Experiment gives In2O3 (Ia-3) an ionisation energy of 8.15 eV. HSE06@PBE predicts that a (0001)-oriented corundum-type In2O3 surface (R-3c) (d_slab = 4.8 Å) has an IP of 6.65 eV.
HSE06@PBE predicts that a (001)-oriented cubic WSBr surface (F-43m) (d_slab = 10.1 Å) has an IP of 4.87 eV.
PBE+D4 gives a (010) film of AlBN2 (about 10 Å thick (on the ordered crystal's own axes)) an IP of 5.23 eV.
DFT-LDA gives the (110) surface of C (Fd-3m) (5.0 Å film, hydrogen-capped) an IP of 3.84 eV.
In the lab, the (110) surface of CdTe (F-43m) shows an ionisation energy of 5.78 eV ((110) face, photothreshold). GGA-PBEsol predicts that a (110)-oriented CdTe surface (d_slab = 13.8 Å) has an IP of 5.24 eV.
GGA-PBE gives a (11-20)-oriented trigonal La2O2Se surface (P-3m1) (d_slab = 6.1 Å) an IP of 3.83 eV.
GGA-PBEsol predicts that an In_Cd center in a sheet of CdCl2 (with 14.3% indium) has an IP of 5.31 eV.
LAK gives a freestanding sheet of CrPS4 an IP of 6.30 eV.